Simulation summary

According to r²SCAN, one impact of a neutral 25 eV H atom on bare Si(100) p(2x2) slab with tilted dimers (incident along the normal, on a line that passes 1.79 Å from Si at the top and 0.84 Å from Si 1.4 Å below the top, slab at 0 K) (remark: not checked against measurements; the pseudopotentials make the closest collision's repulsion too low; a longer run might end differently; one trajectory, not a mean; too near zero to tell its sign) has a reaction energy for initial slab + free projectile → relaxed slab + outgoing species at rest of 0.19 eV.

At the r²SCAN level, one impact of a neutral 50 eV Ar atom on fluorinated m-HfO2(-111) (18.3 F/nm²) (incident along the normal, aimed at a point 0.1 Å from the highest atom, which is F, on a line that passes 0.08 Å from F 1.8 Å above the top and 0.69 Å from Hf at the top, slab at 0 K) (remark: not checked against measurements; one trajectory, not a mean) shows a reaction energy for initial slab + free projectile → relaxed slab + outgoing species at rest of 7.86 eV.